Computed values

We ran DFT (r2SCAN) on cubic As3Yb4 and found that its real part ε1 of the complex permittivity for 633 nm light is 4.8 and its imaginary part of the dielectric constant at a wavelength of 633 nm is 7.4.
We ran DFT (r2SCAN) on NiPtZnIn (space group F-43m) and found that its real part ε1 of the complex permittivity for 633 nm light is 0.45 and its imaginary part of the dielectric constant at a wavelength of 633 nm is 11.
We ran r2SCAN+rVV10 on monoclinic AsGeSe2Th4 (space group P2/m) and found that its real part ε1 of the complex permittivity for 633 nm light is 0.23 and its imaginary part of the dielectric constant at a wavelength of 633 nm is 5.0.
We ran DFT (r2SCAN) on monoclinic Ga2MgRu (space group P2_1/c) and found that its real part ε1 of the complex permittivity for 633 nm light is 5.2 and its imaginary part of the dielectric constant at a wavelength of 633 nm is 19.
We ran DFT (r2SCAN) on Ti3Fe2Ga3 (space group P-62m) and found that its real part ε1 of the complex permittivity for 633 nm light is -1.1 and its imaginary part of the dielectric constant at a wavelength of 633 nm is 22.
We ran DFT (r2SCAN) on orthorhombic AlGe3Mo12 (space group Pmmm) and found that its real part ε1 of the complex permittivity for 633 nm light is 6.1 and its imaginary part of the dielectric constant at a wavelength of 633 nm is 33.
When orthorhombic Ag10Pd2Sr (space group Fmmm) is calculated with DFT (r2SCAN), the real part ε1 of the complex permittivity for 633 nm light is -11 and the imaginary part of the dielectric constant at a wavelength of 633 nm is 8.1.
We ran DFT (r2SCAN) on LaNi2In (space group Pmma) and found that its real part ε1 of the complex permittivity for 633 nm light is -0.96 and its imaginary part of the dielectric constant at a wavelength of 633 nm is 17.
We ran DFT (r2SCAN) on tetragonal AgGa4Ir3La2 (space group P-4m2) and found that its real part ε1 of the complex permittivity for 633 nm light is -0.78 and its imaginary part of the dielectric constant at a wavelength of 633 nm is 17.
We ran DFT (r2SCAN) on rhombohedral GePt8Sr3 (space group R3m) and found that its real part ε1 of the complex permittivity for 633 nm light is 1.6 and its imaginary part of the dielectric constant at a wavelength of 633 nm is 22.
When tetragonal GaInPt6 (space group P4/mmm) is calculated with DFT (r2SCAN), the real part ε1 of the complex permittivity for 633 nm light is 8.5 and the imaginary part of the dielectric constant at a wavelength of 633 nm is 40.
When TaAuAl (space group I4mm) is calculated with DFT (r2SCAN), the real part ε1 of the complex permittivity for 633 nm light is 2.9 and the imaginary part of the dielectric constant at a wavelength of 633 nm is 26.
When cubic AuK (space group Pm-3m) is calculated with DFT (r2SCAN), the real part ε1 of the complex permittivity for 633 nm light is 12 and the imaginary part of the dielectric constant at a wavelength of 633 nm is 1.1.
When monoclinic Au5Ca4Cu2 (space group P2/m) is calculated with DFT (r2SCAN), the real part ε1 of the complex permittivity for 633 nm light is -7.0 and the imaginary part of the dielectric constant at a wavelength of 633 nm is 12.
We ran DFT (r2SCAN) on orthorhombic Ag2RhZn3 (space group Cmmm) and found that its real part ε1 of the complex permittivity for 633 nm light is -9.2 and its imaginary part of the dielectric constant at a wavelength of 633 nm is 11.
When monoclinic AuPtSr2 (space group P2_1/m) is calculated with DFT (r2SCAN), the real part ε1 of the complex permittivity for 633 nm light is 4.1 and the imaginary part of the dielectric constant at a wavelength of 633 nm is 13.
We ran DFT (r2SCAN) on orthorhombic BaGa4Pt2 (space group Immm) and found that its real part ε1 of the complex permittivity for 633 nm light is -7.9 and its imaginary part of the dielectric constant at a wavelength of 633 nm is 15.
We ran DFT (r2SCAN) on tetragonal As2ScZr2 (space group P4/mbm) and found that its real part ε1 of the complex permittivity for 633 nm light is 5.9 and its imaginary part of the dielectric constant at a wavelength of 633 nm is 17.
We ran DFT (r2SCAN) on orthorhombic AsZnZr2 (space group Amm2) and found that its real part ε1 of the complex permittivity for 633 nm light is 2.5 and its imaginary part of the dielectric constant at a wavelength of 633 nm is 16.
We ran DFT (r2SCAN) on monoclinic AgLa2Pt (space group P2_1/m) and found that its real part ε1 of the complex permittivity for 633 nm light is -4.0 and its imaginary part of the dielectric constant at a wavelength of 633 nm is 11.
When rhombohedral CuNi8Sc3 (space group R3m) is calculated with DFT (r2SCAN), the real part ε1 of the complex permittivity for 633 nm light is -11 and the imaginary part of the dielectric constant at a wavelength of 633 nm is 21.
When rhombohedral Pd3Zn4 (space group R-3m) is calculated with DFT (r2SCAN), the real part ε1 of the complex permittivity for 633 nm light is -8.6 and the imaginary part of the dielectric constant at a wavelength of 633 nm is 7.8.
When hexagonal Fe6Ge6Sr (space group P6/mmm) is calculated with DFT (r2SCAN), the real part ε1 of the complex permittivity for 633 nm light is 6.6 and the imaginary part of the dielectric constant at a wavelength of 633 nm is 20.
We ran DFT (r2SCAN) on tetragonal In2LaPd9 (space group P4/mmm) and found that its real part ε1 of the complex permittivity for 633 nm light is 1.8 and its imaginary part of the dielectric constant at a wavelength of 633 nm is 23.
When hexagonal BNi4Sc (space group P6/mmm) is calculated with DFT (r2SCAN), the real part ε1 of the complex permittivity for 633 nm light is -8.5 and the imaginary part of the dielectric constant at a wavelength of 633 nm is 25.
We ran DFT (r2SCAN) on monoclinic Au4CuPd3 (space group C2/m) and found that its real part ε1 of the complex permittivity for 633 nm light is -6.8 and its imaginary part of the dielectric constant at a wavelength of 633 nm is 16.
We ran DFT (r2SCAN) on cubic Hf3MgN4 (space group Pm-3m) and found that its real part ε1 of the complex permittivity for 633 nm light is -2.8 and its imaginary part of the dielectric constant at a wavelength of 633 nm is 3.1.
We ran r2SCAN+rVV10 on rhombohedral IrLa2Te (space group R-3m) and found that its real part ε1 of the complex permittivity for 633 nm light is 15 and its imaginary part of the dielectric constant at a wavelength of 633 nm is 7.5.
We ran DFT (r2SCAN) on Sc6Sn2Si (space group P-62m) and found that its real part ε1 of the complex permittivity for 633 nm light is 4.7 and its imaginary part of the dielectric constant at a wavelength of 633 nm is 19.
When hexagonal CuMg3Rh2Y3 (space group P-62m) is calculated with DFT (r2SCAN), the real part ε1 of the complex permittivity for 633 nm light is -4.8 and the imaginary part of the dielectric constant at a wavelength of 633 nm is 20.
We ran DFT (r2SCAN) on CaRhCuSi2 (space group I-4m2) and found that its real part ε1 of the complex permittivity for 633 nm light is -7.9 and its imaginary part of the dielectric constant at a wavelength of 633 nm is 7.6.
When tetragonal Al5LaRh (space group P4/mmm) is calculated with DFT (r2SCAN), the real part ε1 of the complex permittivity for 633 nm light is -0.14 and the imaginary part of the dielectric constant at a wavelength of 633 nm is 20.